{"compound": "H/Si(110) at a coverage of one H on every top-layer Si atom", "system": "etch step H2O2(g) → H2O (near the surface, with no covalent bond to it) + O (on the site's own Si and its neighbour Si), with the surface's Si-Si (the named bond) parted (the first reaction of H2O2 near the Si-Si chain bond of (*Si)(*SiH)SiF2; once the site has reacted with 1 HF), 1.25 nm² cell", "method": "r2SCAN+rVV10", "outward dipole moment of the cell at the TS relative to the unreacted surface [e Å]": 0.05, "out-of-plane dipole change per cell with the reaction products still adsorbed (relative to the surface before reaction, positive outwards) [e Å]": -0.01}